Simulation summary

GeSO4 (Pnma, no. 62) by HSE06 → optical permittivity ε_opt 2.63, frequency of the lowest Γ-point optical mode -55 cm⁻¹, highest optical phonon frequency for q → 0 including the nonanalytic term 1311 cm⁻¹
Tl2MgC2O6 (R-3m, no. 166) by HSE06 → optical permittivity ε_opt 3.10, frequency of the lowest Γ-point optical mode -110 cm⁻¹, highest optical phonon frequency for q → 0 including the nonanalytic term 1563 cm⁻¹